formula	space group	theory	width of the hyperbolic region [eV]	mean imaginary part of the interband dielectric function from 800 to 2500 nm
Th3Pt4	R-3	r²SCAN	0.00	47